Calculated properties

We ran r²SCAN+rVV10 on a surface Hf atom (bonded to 5 O, and to O of the adsorbate; 0.8 Å below the adsorbate-free surface's top heavy atom) beside intact adsorbed MeOH on clean m-HfO$_2$(001) (adsorbed at a surface density of 0.95 × 10¹⁴ per cm²) (remark: the surface is metastable, as it has a lower form; at best metastable, as a reacted form is lower) and found that its shortest Hf–O bond is 1.99 Å, its maximum bond distance r$_{max}$(Hf–O) is 2.32 Å and its hafnium–oxygen bond distance to the adsorbate is 2.31 Å.